First-principles data

MACE-MPA-0+D3(BJ) (machine-learned potential) gives HfZrS4 (P-3m1) (-4.5% uniaxial strain along [1-100]) an atomic volume of 21.4 Å³/atom.